{"compound": "amorphous In-Ga-Zn oxide (In:Ga:Zn = 4:2:3)", "system": "O atom (bonded to 3 In and 1 Zn; 3.40 Å from the defect) at an O vacancy (charge +2; the missing O was bonded to 1 In, 1 Ga and 2 Zn; nearest metals Zn at 2.3 Å, Zn at 2.3 Å, Ga at 2.9 Å, Ga at 3.2 Å and In at 3.7 Å)", "method": "LAK on r2SCAN geometries", "remark": "such values missed their lab check; a learned potential made the glass; includes a lasting rearrangement of the glass; the sign means little, as η is near 1", "¹⁷O NMR quadrupolar coupling parameter C_Q [MHz]": 2.43}
{"compound": "amorphous-phase InGaZnO4", "system": "O atom (bonded to 1 In, 1 Ga and 1 Zn; 2.74 Å from the defect) at an O vacancy holding one H (charge +1; as H on metal; the missing O was bonded to 1 In, 1 Ga and 1 Zn; nearest metals Ga at 2.0 Å, Zn at 2.0 Å, In at 2.5 Å, Zn at 3.2 Å and In at 3.4 Å)", "method": "r2SCAN", "remark": "such values missed their lab check; a learned potential made the glass", "¹⁷O NMR quadrupolar coupling parameter C_Q [MHz]": 5.33, "electric-field-gradient (EFG) asymmetry η": 0.61}
{"compound": "amorphous In-Ga-Zn-O (In:Ga:Zn = 2:1:2)", "system": "O atom (bonded to 3 In; 3.23 Å from the defect) at an O vacancy holding one H (charge +1; as H on metal; the missing O was bonded to 2 In, 1 Ga and 1 Zn; nearest metals Zn at 1.9 Å, In at 2.2 Å, Ga at 2.4 Å, In at 2.6 Å and Zn at 3.1 Å)", "method": "LAK on r2SCAN geometries", "remark": "such values missed their lab check; a learned potential made the glass", "¹⁷O NMR quadrupolar coupling parameter C_Q [MHz]": 4.57}
{"compound": "amorphous In-Ga-Zn oxide (In:Ga:Zn = 5:1:3)", "system": "O atom (bonded to 4 In; to 3 In without the defect; 2.72 Å from the defect) at interstitial H (charge -1; as H on metal; nearest metals In at 1.9 Å, In at 1.9 Å, In at 2.5 Å, In at 2.8 Å and Zn at 3.3 Å)", "method": "r2SCAN", "remark": "such values missed their lab check; a learned potential made the glass; usually not the lowest form at this charge", "¹⁷O NMR quadrupolar coupling parameter C_Q [MHz]": 3.63, "electric-field-gradient (EFG) asymmetry η": 0.72}
{"compound": "amorphous In-Ga-Zn-O (In:Ga:Zn = 3:1:2)", "system": "O atom (bonded to 3 In and 1 Zn; 3.82 Å from the defect) at an O vacancy holding one H (charge +1; as H on metal; the missing O was bonded to 3 In and 1 Zn; nearest metals Zn at 1.8 Å, In at 2.1 Å, In at 2.5 Å, In at 2.6 Å and Zn at 3.6 Å)", "method": "LAK on r2SCAN geometries", "remark": "such values missed their lab check; a learned potential made the glass", "¹⁷O NMR quadrupolar coupling parameter C_Q [MHz]": 1.60}
{"compound": "amorphous In-Ga-Zn-O (In:Ga:Zn = 1:1:4)", "system": "O atom (bonded to 1 In and 3 Zn at 1.91 to 2.15 Å), defect-free, quenched sample 1", "method": "r2SCAN", "remark": "such values missed their lab check; a learned potential made the glass", "¹⁷O NMR quadrupolar coupling parameter C_Q [MHz]": 2.79, "electric-field-gradient (EFG) asymmetry η": 0.65}
{"compound": "amorphous In-Ga-Zn-O (In:Ga:Zn = 2:2:1)", "system": "O atom (bonded to 1 In and 2 Ga; 3.40 Å from the defect) at interstitial H (charge -1; as H on metal; nearest metals Ga at 1.7 Å, Zn at 1.8 Å, Zn at 2.7 Å, Ga at 3.0 Å and Ga at 3.1 Å)", "method": "r2SCAN", "remark": "such values missed their lab check; a learned potential made the glass; usually not the lowest form at this charge", "¹⁷O NMR quadrupolar coupling parameter C_Q [MHz]": -5.71, "electric-field-gradient (EFG) asymmetry η": 0.89}
{"compound": "amorphous In-Ga-Zn oxide (In:Ga:Zn = 2:1:1)", "system": "O atom (bonded to 1 In, 1 Ga and 2 Zn; 3.35 Å from the defect) at an O vacancy holding two H (charge +2; as one H on metal and a hydroxyl; the missing O was bonded to 1 In, 1 Ga and 1 Zn; nearest metals Ga at 1.8 Å, Zn at 2.1 Å, In at 2.1 Å, Ga at 3.0 Å and Zn at 3.6 Å)", "method": "HSE06 on r2SCAN geometries", "remark": "such values missed their lab check; a learned potential made the glass; includes a lasting rearrangement of the glass", "¹⁷O NMR quadrupolar coupling parameter C_Q [MHz]": 1.79}
{"compound": "a-InGaO (In:Ga = 1:2)", "system": "O atom (bonded to 1 In and 2 Ga; 2.71 Å from the defect) at an O vacancy holding one H (charge +1; as H on metal; the missing O was bonded to 4 Ga; nearest metals Ga at 1.8 Å, Ga at 2.0 Å, Ga at 2.2 Å, Ga at 2.2 Å and Ga at 3.3 Å)", "method": "HSE06 on r2SCAN geometries", "remark": "such values missed their lab check; a learned potential made the glass", "¹⁷O NMR quadrupolar coupling parameter C_Q [MHz]": 5.07}
{"compound": "a-InGaO (In:Ga = 3:1)", "system": "O atom (bonded to 3 In and 1 Ga at 1.88 to 2.20 Å), defect-free, quenched sample 3", "method": "r2SCAN", "remark": "such values missed their lab check; a learned potential made the glass", "¹⁷O NMR quadrupolar coupling parameter C_Q [MHz]": 2.94, "electric-field-gradient (EFG) asymmetry η": 0.79}
{"compound": "amorphous In-Ga-Zn-O (In:Ga:Zn = 1:3:2)", "system": "O atom (bonded to 2 Ga and 1 Zn; 3.44 Å from the defect) at interstitial H (charge -1; as H on metal; nearest metals Ga at 1.5 Å, Zn at 2.6 Å, Ga at 3.0 Å, Ga at 3.0 Å and Ga at 3.1 Å)", "method": "HSE06 on r2SCAN geometries", "remark": "such values missed their lab check; a learned potential made the glass; usually not the lowest form at this charge", "¹⁷O NMR quadrupolar coupling parameter C_Q [MHz]": 5.00}
{"compound": "amorphous In-Ga-Zn-O (In:Ga:Zn = 3:1:1)", "system": "O atom (of a hydroxyl; neighbours Ga at 1.90 Å (which has 4 O), Zn at 2.00 Å (4 O); H at 0.974 Å; 0.97 Å from the defect) at interstitial H (charge -1; as a hydroxyl; nearest metals Ga at 2.4 Å, Zn at 2.7 Å, Ga at 2.8 Å, Zn at 2.8 Å and Zn at 3.0 Å)", "method": "r2SCAN", "remark": "such values missed their lab check; a learned potential made the glass; it may ionize in a larger cell; metals trap two of the electrons, and in HSE06 such forms are almost never as stable as charge +1; includes a lasting rearrangement of the glass; the sign means little, as η is near 1", "¹⁷O NMR quadrupolar coupling parameter C_Q [MHz]": 6.57, "electric-field-gradient (EFG) asymmetry η": 0.91}